Simulation summary

Task: estimate the r2SCAN+U+rVV10 result for Co16MoO4(TeO6)4(TeO3)3 [P1].
Answer: bulk modulus K 63 GPa

Q: What does r2SCAN+rVV10 give for GeAs2O7 [P-1]?
A: The bulk modulus K is 74 GPa.